Computed values

crystal	method	remark	result
cubic Cs$_2$TeCl$_6$(110) on tetragonal CuInSe$_2$(110)	r2SCAN+rVV10	-	work of separation 0.288 J m-2; smallest cross-interface atomic separation 2.43 Å; interface dipole Δ -0.951 eV
orthorhombic CaNb$_2$O$_4$(100)/tetragonal ThOTe(001) heterojunction	r2SCAN+rVV10 with HSE06 band edges	-	band offset VBM(CaNb$_2$O$_4$) − VBM(ThOTe) 0.435 eV; band offset CBM(CaNb$_2$O$_4$) − CBM(ThOTe) 1.99 eV
trigonal HfSe$_2$(0001)/rhombohedral Al$_2$O$_3$(0001) heterojunction	r2SCAN+rVV10 with HSE06 band edges	-	band offset VBM(HfSe$_2$) − VBM(Al$_2$O$_3$) 1.45 eV; band offset CBM(HfSe$_2$) − CBM(Al$_2$O$_3$) -5.74 eV
monolayer WS2 on Ni(111)	r2SCAN+rVV10	-	W$_{ad}$ (unrelaxed) 1.19 J m-2; vertical separation d$_z$ at the interface 2.14 Å; work function Φ of the contact 5.03 eV; shift of the vacuum level caused by the 2D overlayer -0.411 eV
tetragonal Ta$_3$B$_2$(100) on monoclinic TaSe$_3$(10$\bar{2}$)	r2SCAN+rVV10	-	work of separation 2.00 J m-2; smallest cross-interface atomic separation 2.07 Å; work function difference (Ta$_3$B$_2$ minus TaSe$_3$) -1.12 eV
a-HfO$_2$–CdPd interface	r2SCAN with HSE06 band edges	a learned potential made the glass; doubtful	φ$_{Bp}$ 3.84 eV
cubic ErSb(100) on tetragonal InGaAs$_2$(100) [zincblende (110)]	r2SCAN+rVV10	-	smallest cross-interface atomic separation 2.67 Å; interface dipole Δ -0.349 eV
cubic Ag(111) contact to orthorhombic Sr$_2$Sn(001), coincidence cell 4	r2SCAN+rVV10 with HSE06 band edges	this method failed a lab check: a barrier's change between two metals on one substrate	φ$_{Bn}$ 0.363 eV; φ$_{Bp}$ 0.165 eV
tetragonal CdSnP$_2$(110) on cubic CdS(110)	r2SCAN+rVV10	-	work of separation 1.31 J m-2; smallest cross-interface atomic separation 2.49 Å; interface dipole Δ -0.0601 eV
Cmcm ZrSi2(021) on R-3m Bi2Se3(0001)	r2SCAN+rVV10	this method failed a lab check: work of separation	work of separation 0.435 J m-2
cubic Au(100) contact to cubic Cu$_3$TaTe$_4$(100)	r2SCAN+rVV10 with HSE06 band edges	this method failed a lab check: a barrier's change between two metals on one substrate	φ$_{Bn}$ 0.784 eV; φ$_{Bp}$ 0.849 eV
cubic Rh(111) contact to cubic Rb$_2$TeCl$_6$(111)	r2SCAN+rVV10 with HSE06 band edges	this method failed a lab check: a barrier's change between two metals on one substrate	φ$_{Bn}$ 1.84 eV; φ$_{Bp}$ 1.24 eV